Calculations on Tm2Si2O7 (space group C2/m) with r²SCAN yield a largest ωLO among the polar modes of 1166 1/cm.
Calculations on AgIn5Se8 (space group P-42m) with r²SCAN and r²SCAN+rVV10 yield a largest ωLO among the polar modes of 237 1/cm.
Calculations on La2AgPtO6 (space group C2/m) with r²SCAN and HSE06 yield a largest ωLO among the polar modes of 642 1/cm.
Calculations on Cd3ZnTe4 (space group P-43m) with r²SCAN and r²SCAN+rVV10 yield a largest ωLO among the polar modes of 182 1/cm.
With r²SCAN, we obtain for NaNbSe2 (space group P63/mmc, no. 194) a largest ωLO among the polar modes of 310 1/cm.
With r²SCAN and r²SCAN+rVV10, we obtain for zirconium tetrachloride (ZrCl4) (space group P2/c, no. 13) a largest ωLO among the polar modes of 432 1/cm.
With r²SCAN and r²SCAN+rVV10, we obtain for Tl2SiSe3 (space group P-1, no. 2) a largest ωLO among the polar modes of 468 1/cm.
With r²SCAN+U and HSE06, we obtain for Al2CrF9 (space group P-3m1, no. 164) a largest ωLO among the polar modes of 792 1/cm.
Calculations on BaV3O8 (space group P21/m, no. 11) with PBEsol+U yield a largest ωLO among the polar modes of 1038 1/cm.
With r²SCAN, we obtain for YGaTeO6 (space group P-31c, no. 163) a largest ωLO among the polar modes of 752 1/cm.
Calculations on SrZrGeO5 (space group C2/c, no. 15) with r²SCAN yield a largest ωLO among the polar modes of 821 1/cm.
With r²SCAN and r²SCAN+rVV10, we obtain for Sr3SbAs (space group P21/c, no. 14) a largest ωLO among the polar modes of 192 1/cm.
Calculations on ZnGeF4 (space group P-1, no. 2) with r²SCAN and r²SCAN+rVV10 yield a largest ωLO among the polar modes of 604 1/cm.
Calculations on LaMoN3 (space group R3c, no. 161) with r²SCAN yield a largest ωLO among the polar modes of 824 1/cm.
Calculations on zinc succinate (ZnH4C4O4) (space group C2, no. 5) with r²SCAN yield a largest ωLO among the polar modes of 3106 1/cm.
With r²SCAN and r²SCAN+rVV10, we obtain for C12H18BaN8O10 (space group C2, no. 5) a largest ωLO among the polar modes of 3498 1/cm.